Calculated properties

rVV10 run on tetragonal Al3Co3WTi (#115), Hf_W center, 1-in-4 replacement (remark: doubtful: it includes the strain energy of another functional's geometry) finished: substitution energy = -1.09 eV
BEEF-vdW run on Pd3Cu3In2 (Pmmm), Sn substituting for In, 1 in 8 finished: substitution energy = 0.12 eV
rVV10 run on trigonal SnHfS4 (#156) finished: computed widest gap near the Fermi level = 0.906 eV, computed gap between filled and empty levels = 0.906 eV
optB88-vdW run on Pt3CuAl6 (P3m1), (11-20) surface, 4.2 Å film (remark: doubtful: it includes the strain energy of another functional's geometry) finished: surface energy = 1.44 J/m²
DFT (PBEsol) run on BiGa4In, (11-20)-oriented film, ≈7-Å-thick layer finished: lattice constant a = 6.630 Å, lattice constant b = 8.287 Å, mean distance to the nearest neighbour = 2.855 Å, height between the outermost atoms = 4.969 Å
optB86b-vdW run on tetragonal Pt12WMg3 (#123), V_Pt× center (site 5 of 5), relative to the pure elements, supercell of 32 atoms (remark: doubtful: it includes the strain energy of another functional's geometry) finished: formation energy = 1.74 eV
HSE06 hybrid DFT run on trigonal Ni2RhTe6 (#162) (remark: doubtful: it includes the strain energy of another functional's geometry) finished: formation energy = -0.39 eV per atom
PET-OMat-S (machine-learned potential) run on monoclinic Pd2NiCo4Fe (#8) finished: bulk modulus = 166 GPa
DFT (PBEsol) run on monoclinic Al4GaIn3N8 (#6), V_N× center (site 1 of 8), relative to the pure elements, supercell of 32 atoms finished: formation energy = 4.33 eV
r2SCAN+D3(BJ) run on hexagonal CuPdCa2P2 (#187) (remark: doubtful) finished: density of states within about 0.4 eV of the Fermi level = 0.241 states/eV per atom
DFT (PBEsol) run on tetragonal NbRb2Br4I2 (#139), V_Rb× center, relative to the pure elements, supercell of 36 atoms (remark: doubtful: a missing or small moment may come from starting with too little spin, or none) finished: formation energy = 2.62 eV
DFT (PBEsol) run on hexagonal NiCo5 (#189), (10-10) face, 7.4 Å thick layer finished: density of states within about 0.2 eV of the Fermi level = 1.150 states/eV per atom, largest spin moment on one atom = 1.916 μB
r2SCAN meta-GGA run on orthorhombic Cu2Ba2S3O (#69) finished: density = 4.803 g/cm³, mean distance to the nearest neighbour = 2.415 Å, lattice constant a = 8.605 Å, lattice constant b = 9.037 Å, lattice constant c = 9.140 Å, mean distance from O to its 2 nearest neighbours = 1.980 Å
DFT (PBEsol) run on V3Cr5 (P4/mmm), neutral O interstitial, 32-atom cell, Cr-rich finished: formation energy = -1.13 eV
SOGGA run on trigonal In3PdCa3Ge2 (#157), V_In× center, relative to the pure elements, supercell of 27 atoms (remark: doubtful: it includes the strain energy of another functional's geometry) finished: formation energy = 1.83 eV
DFT (PBEsol) run on TaCu2Al (P4/mmm), (110) surface, 8.1 Å film finished: computed band gap = 0.00 eV
v2-sregTM run on TaIrSi (Pnma) finished: computed band gap = 0.00 eV
DFT (PBEsol) run on orthorhombic RhIr2Mo (#63), Ni_Rh center, 1-in-8 replacement finished: substitution energy = 0.49 eV
HSE06 hybrid DFT run on trigonal Zn2CdS3 (#157), Se_S center (next to 2 Cd and 2 Zn), 1-in-18 replacement finished: computed widest gap near the Fermi level = 2.764 eV, computed gap between filled and empty levels = 2.764 eV
DFT (PBEsol) run on tetragonal CuRbCl3 (#140), (100) face, 3.5 Å thick layer finished: work function = 5.96 eV
SOGGA run on β-MoGe2 (I4/mmm), Hf substituting for Mo, 1 in 16 finished: density of states within about 0.4 eV of the Fermi level = 0.301 states/eV per atom
HSE03 run on trigonal CdI2 (#164) finished: electron effective mass = 0.60 electron masses
DFT (PBEsol) run on cubic SnSrF6 (#225), (001) face, 4.4 Å thick layer finished: surface energy = 0.31 J/m²
MS-B86bl run on tetragonal GaRh2V (#123) finished: density of states within about 0.4 eV of the Fermi level = 0.636 states/eV per atom
SevenNet-0 (machine-learned potential) run on trigonal SnNbS2Se2 (#164), Sb_Sn center, 1-in-4 replacement (remark: doubtful: it includes the strain energy of another functional's geometry) finished: substitution energy = 0.73 eV
DFT-LDA run on monoclinic NbTaO5 (#10), Ta_Nb× center, relative to the pure elements, supercell of 28 atoms (remark: doubtful: it includes the strain energy of another functional's geometry) finished: formation energy = -1.19 eV
MACE-MPA-0 (machine-learned potential) run on tetragonal GaCuSrSi2 (#119), (100) face, 6.4 Å thick layer finished: surface energy = 0.77 J/m²
HISS run on trigonal K2SiH6 finished: computed smallest direct gap = 3.517 eV
MN15-L run on trigonal AuPdV2S4 (#164), Sn_V center, 1-in-8 replacement finished: density of states within about 0.4 eV of the Fermi level = 0.336 states/eV per atom, spin polarisation near the Fermi level = 16.97 %, net spin moment of the cell = 2.337 μB, largest spin moment on one atom = 1.128 μB
DFT (PBEsol) run on tetragonal LaSb (#123) finished: computed band gap = 0.00 eV; vs experiment: LaSb (NaCl type, Fm-3m): band gap 0 eV (a metal, no gap)
optB86b-vdW run on KLaYMnO5 (Imm2) finished: density of states within about 0.4 eV of the Fermi level = 0.183 states/eV per atom, spin polarisation near the Fermi level = 90.21 %, largest spin moment on one atom = 3.579 μB
SCAN+rVV10 run on tetragonal InPd6La (#123), V_Pd× center (next to 4 La and 8 Pd), relative to the pure elements, supercell of 32 atoms (remark: doubtful: it includes the strain energy of another functional's geometry) finished: formation energy = 1.25 eV